Within DFT-r2SCAN, bismuth antimonate (space group I41/a) is found to have a formation energy of -1.4 eV/atom.

NbNi2 (space group Fd-3m) was studied in DFT-HSE06, where its density of states within about 0.4 eV of the Fermi level equals 1.143 states/eV per atom.

A Sn-for-Al substitution (site 2 of 2) in InAl2N3 (space group R3) (1 in 8) was studied in DFT-r2SCAN, where its lattice constant a equals 5.668 Å, its lattice constant c equals 16.22 Å, its mean distance from the doped site to its 4 nearest neighbours equals 2.112 Å and its change in volume per atom equals 4.293 %.

Within mBEEF, Ti2PdZn (space group I4/mmm) (remark: doubtful: it includes the strain energy of another functional's geometry) is found to have a formation energy of -0.4 eV/atom.

Within DFT-PBEsol, Mg3Rh3In (space group R-3m) is found to have a density of states within about 0.4 eV of the Fermi level of 0.304 states/eV per atom.

Within DFT-HSE06, RbCdBiBr2Cl4 (space group C2) is found to have a density of 3.639 g/cm³, a mean distance to the nearest neighbour of 2.770 Å, a lattice constant a of 7.184 Å, a lattice constant b of 12.22 Å, a lattice constant c of 7.375 Å and a β of the conventional cell of 92.78 °.

Within DFT (LDA), a Cl-for-I substitution in LaFBrI (space group R3m) (1 in 7) (remark: doubtful: it includes the strain energy of another functional's geometry) is found to have a substitution energy of -0.8 eV.

Within DFT-HSE06, a (100)-oriented Mg2AuGaSe4 surface (space group I-42m) (5.9 Å film) is found to have a mean distance to the nearest neighbour of 2.380 Å, a distance between the film's outermost nuclei of 6.442 Å and a shortest distance between two atoms of 2.305 Å.